Computed values

1. PbSnNSb (P3m1, trigonal): PET-OMat-S (machine-learned potential) (remark: without LO-TO splitting) highest Γ-point phonon frequency 431 cm⁻¹
2. In3Sc2AlN6 (P31m, trigonal): PBE0 calculated band gap 3.40 eV